{"compound": "BaMg9Pt2", "space_group": "I41/amd", "system": "(101) surface", "method": "RPBE", "hydrogen adsorption energy calculated with the RPBE functional [eV]": -0.32}
{"compound": "AsTeSe", "space_group": "C2/m", "system": "(20-1) surface", "method": "RPBE", "hydrogen adsorption energy calculated with the RPBE functional [eV]": 0.64}
{"compound": "LiPd2Ga intermetallic", "space_group": "P4/mmm", "system": "(111) surface, slab: large", "method": "RPBE", "hydrogen adsorption energy calculated with the RPBE functional [eV]": -0.22, "sulfur adsorption energy calculated with the RPBE functional [eV]": -0.91, "RPBE adsorption energy of H relative to that of S [eV]": 0.69}
{"compound": "MgPd2In2 intermetallic", "space_group": "P-3m1", "system": "(0001) surface, slab: large", "method": "RPBE", "hydrogen adsorption energy calculated with the RPBE functional [eV]": -0.02, "RPBE Ead(CO) [eV]": -0.55, "RPBE-calculated ΔE_ads(H) − ΔE_ads(CO) [eV]": 0.53}
{"compound": "Ti3Al2Si4 (titanium aluminum silicide)", "space_group": "Amm2", "system": "(001) surface, slab: large", "method": "RPBE", "hydrogen adsorption energy calculated with the RPBE functional [eV]": -0.14}
{"compound": "Sr3Ru4Sn13 intermetallic", "space_group": "Pm-3n", "system": "(100) surface, slab: large", "method": "RPBE", "hydrogen adsorption energy calculated with the RPBE functional [eV]": -0.37, "RPBE Ead(CH3) [eV]": 0.73, "RPBE-calculated ΔE_ads(H) − ΔE_ads(CH3) [eV]": -1.09}
{"compound": "Mg2Zr3Sn3N (magnesium zirconium tin nitride)", "space_group": "P6_3/mcm", "system": "(10-10) surface, slab: large", "method": "RPBE", "hydrogen adsorption energy calculated with the RPBE functional [eV]": -0.23}
{"compound": "V24Si24SbAs22Te", "space_group": "P4mm", "system": "(001) surface, slab: large", "method": "RPBE", "hydrogen adsorption energy calculated with the RPBE functional [eV]": -0.03, "RPBE Ead(OH) [eV]": 0.29, "RPBE-calculated ΔE_ads(H) − ΔE_ads(OH) [eV]": -0.32}